First-principles data

Ti4SeS (space group P-6m2) by PET-MAD-S 1.6 (machine-learned potential) (remark: without LO-TO splitting) -> highest Γ-point phonon frequency 368 1/cm
Zn2Mg2SeTe3 (space group P-4m2, no. 115), +2.25% shear strain between [100] and [001] by PBEsol+D3(BJ) -> calculated direct gap Eg,dir 1.674 eV